Simulation summary

WC run on trigonal ordered Mg0.5Cd0.25Hg0.25Se (space group #156), point defect Li_Cd, sublattice concentration 1/4 (remark: doubtful) finished: total spin moment per cell = 0.488 Bohr magnetons, largest local magnetic moment (spin contribution) = 0.061 Bohr magnetons
PBEsol run on monoclinic As2InK2Na (space group #15), neutral point defect K_In, 24-atom simulation cell (remark: doubtful: the moment doesn't fit the electron count, so bands are partly filled on this k-mesh) finished: total spin moment per cell = 1.666 Bohr magnetons, largest local magnetic moment (spin contribution) = 0.236 Bohr magnetons
r2SCAN+D3(BJ)-ATM run on HfSn2Se6 (space group P-3m1), neutral Se vacancy (site 1 of 3), 36-atom cell (remark: doubtful: the moment doesn't fit the electron count, so bands are partly filled on this k-mesh) finished: total spin moment per cell = 1.237 Bohr magnetons, largest local magnetic moment (spin contribution) = 0.139 Bohr magnetons
HSE06 run on hexagonal B4MnTa (space group #191), neutral point defect B_Mn, 48-atom simulation cell (remark: doubtful) finished: total spin moment per cell = 1.655 Bohr magnetons